DFT results

- BaPd4SnP2 (No. 123), neutral missing P atom, 32-atom cell: r²SCAN density of states within about 0.4 eV of the Fermi level 0.523 states/eV per atom
- Ti3AlC (Pm-3m), Br substituting for C, 25% Br: r2SCAN+SOC density of states within about 0.4 eV of the Fermi level 0.763 states/eV per atom
- Nb2RhAl3 (P63/mmc): HSE density of states within about 0.4 eV of the Fermi level 0.462 states/eV per atom
- Sc4BiAs2 (No. 11): HSE03 density of states within about 0.4 eV of the Fermi level 0.481 states/eV per atom
- HfCoGe (No. 190), neutral Ge antisite on the Co site (next to 3 Ge and 6 Hf), 36-atom cell: HSE density of states within about 0.4 eV of the Fermi level 0.209 states/eV per atom
- SnMoTe4 (No. 187), neutral Te antisite on the Sn site, 24-atom cell: HSE density of states within about 0.4 eV of the Fermi level 0.299 states/eV per atom
- YScCSe (No. 186), neutral native Y interstitial, 32-atom cell: LDA density of states within about 0.4 eV of the Fermi level 0.272 states/eV per atom
- AgCu2GaS4 (No. 31): GGA-PBEsol density of states within about 0.4 eV of the Fermi level 0.616 states/eV per atom